formula	symmetry	case	theory	remark	result
TaWS$_{2}$Se$_{2}$	#156	Mo incorporated on the W sublattice, 1 in every 4 substituted	SevenNet-l3i5 (machine-learned potential)	doubtful: it includes the strain energy of another functional's geometry	ΔE$_{sub}$ -0.23 eV
SiSbTe3	R-3	atomically thin sheet, 2-layer-thick film	HSE12s	-	EA 3.90 eV
Ca$_{2}$Mg$_{3}$Au$_{2}$Ga	#8	(010) facet, 8.7 Å thick layer	DFT-r2SCAN	doubtful	density of electronic states g(E) within roughly 0.2 eV on either side of the Fermi level 0.563 states/eV per atom
Mo3P	C2	-	DFT-r2SCAN	-	a-axis length 10.92 Å; b-axis lattice constant 9.800 Å; lattice parameter c 4.817 Å